| Formula | Space group | Theory | Result |
|---|---|---|---|
| In3Te4 | P-43m | r2SCAN+rVV10 | average Bader volume per In atom 26.5 Å³; average Bader volume per Te atom 44.6 Å³ |
| Mo2O4Zn | P1, no. 1 | hybrid DFT (HSE06) | computed Eg 2.44 eV |
| BeF6Na2Sn | P1, no. 1 | r2SCAN shifted to the HSE06 gap | refractive index at 589 nm for light polarized at 25° to a 1.52; principal refractive index at 589 nm (axis inclined 53° to c) 1.54; refractive index at 589 nm in a direction 20° from the b axis 1.55 |
| Cu3RhSr2 | Fmmm, no. 69 | DFT (r2SCAN) | reflectivity for light of wavelength 450 nm 52 %; reflectivity for light of wavelength 550 nm 46 %; reflectivity for light of wavelength 633 nm 46 %; reflectivity for light of wavelength 650 nm 47 % |
| Cl6Hg2KTl | C2/c, no. 15 | r2SCAN+rVV10 | E_form -1.20 eV atom⁻¹ |
| Mo4V5Zn | P4/mmm, no. 123 | DFT (r2SCAN) | V–Mo nearest-neighbor distance 2.60 Å; V–Zn nearest-neighbor distance 2.64 Å |
| A15 Nb3Pt | Pm-3n, no. 223 | DFT (r2SCAN) | electronic density of states N(EF) with SO coupling 1.27 per eV per atom; cohesive energy Ec including the spin-orbit interaction 6.52 eV atom⁻¹ |
| Ba3Ta2O7 | I4/mmm | DFT (r2SCAN) | visible light transmission (VLT) through a 10 nm film 93 %; spectral extent of optical hyperbolicity 0.21 eV; average interband ε₂ between 800 and 2500 nm 7.7 |